TaWGeSi3 (space group P4mm, no. 99) was studied in SevenNet-l3i5 (machine-learned potential), where its E_f equals -0.28 eV per atom.

Within r2SCAN, TaAs2 (space group I4/mmm, no. 139) (remark: doubtful: it includes the strain energy of another functional's geometry) is found to have an E_f of -0.23 eV per atom.

rock salt AlP was studied in LAK, where its E_f equals -0.26 eV per atom. Experimentally, AlP (F-43m) has a formation enthalpy of -39.3 kcal/mol (298 K).

Within LDA, HgCu4S3Se2 (space group Cm) is found to have an E_f of -0.22 eV per atom.

Within PET-OMat-S (machine-learned potential), Nb3Hf3C2N4 (space group C2/m, no. 12) (C2/m-type order, 50% pairs of dissimilar atoms) is found to have an E_f of -1.22 eV per atom.

Within PET-OMAD-S (machine-learned potential), Nb6BC3 (space group Amm2, no. 38) is found to have an E_f of -0.39 eV per atom.

Within PBEsol, HfSi5N8 (space group R-3m, no. 166) (remark: doubtful: it includes the strain energy of another functional's geometry) is found to have an E_f of -1.06 eV per atom.

Within PBEsol, AlAg6As (space group Pmm2, no. 25) (remark: doubtful: it includes the strain energy of another functional's geometry) is found to have an E_f of 0.01 eV per atom.

Within revPBE+D3, Na2O (space group Fm-3m, no. 225) is found to have an E_f of -1.35 eV per atom. As measured, Na2O (Fm-3m) has a formation enthalpy of -99.4 kcal/mol (anti-fluorite, 298 K).

Within PBE, YMn8Ni4 (space group I4/mmm) is found to have an E_f of -0.04 eV per atom.

In2HgSe4 (space group Aem2, no. 39) was studied in MACE-MPA-0 (machine-learned potential), where its E_f equals -0.47 eV per atom.

Within PBE, ordered In0.5Ga0.5P (space group P3m1, no. 156) is found to have an E_f of -0.29 eV per atom.

Ho8CoIn3 (space group P63mc) was studied in PBE, where its E_f equals -0.36 eV per atom.

Within PBEsol, ordered HfNbSi1.5Ge0.5 (space group Pm, no. 6) is found to have an E_f of -0.69 eV per atom.

Within SevenNet-l3i5 (machine-learned potential), ZrAg2PbTe4 (space group Cmm2, no. 35) is found to have an E_f of -0.41 eV per atom.

Within MS2, HfTeF2 (space group P4/mmm) is found to have an E_f of -2.35 eV per atom.

Within PBE, CdGeSeTe (space group R3m) is found to have an E_f of -0.25 eV per atom.

Within LDA, polar orthorhombic ZrO2 (remark: doubtful: it includes the strain energy of another functional's geometry) is found to have an E_f of -3.88 eV per atom. Experimentally, ZrO2 (phase not stated) has a formation enthalpy of -1100 kJ/mol (298 K).

Al3YLa2O9 (space group P-3m1, no. 164) was studied in r2SCAN+rVV10 (remark: doubtful: it includes the strain energy of another functional's geometry), where its E_f equals -3.72 eV per atom.

Within PBE, Si2CO6 (space group C222) (remark: doubtful: it includes the strain energy of another functional's geometry) is found to have an E_f of -1.98 eV per atom.

Within PBE, L21 Ru2MnSi is found to have an E_f of -0.45 eV per atom.

InF3 (space group Pm-3m, no. 221) was studied in r2SCAN, where its E_f equals -2.79 eV per atom. Measurements on InF3 (R-3c) find a formation enthalpy of -1189.9 kJ/mol (298 K).

Within PET-OMat-S+D3(BJ) (machine-learned potential), ordered InTe0.25Se0.5S0.25 (space group R3m, no. 160) is found to have an E_f of -0.44 eV per atom.

ordered Si0.5Ge0.5O2 (space group P-421m, no. 113) was studied in SevenNet-0 (machine-learned potential), where its E_f equals -2.13 eV per atom.